At the r²SCAN level, the SnTeTm2 (101) surface (I4_1/amd) shows a work function of 3.63 eV.

At the GGA-PBEsol level, the platinum digermanide (001) surface (Pnnm) shows a work function of 4.71 eV.

At the r²SCAN level, the AlHf2 (201) surface (I4/mcm) shows a work function of 3.88 eV.

At the r²SCAN level, the (101) surface of AgSbTe (C2/m) shows a work function of 4.99 eV.

At the r2SCAN+rVV10 level, the MnTe3V (2-1-13) surface (R-3) shows a work function of 5.07 eV.

At the r2SCAN+rVV10 level, the S2Zr5 (100) surface (C2/c) shows a work function of 3.46 eV.

According to GGA-PBEsol, the (100) face of rhodarsenide (AsRh2) has a work function of 4.74 eV.

At the r2SCAN+rVV10 level, the PtSe3Y4 (100) surface (I4/mmm) shows a work function of 3.12 eV.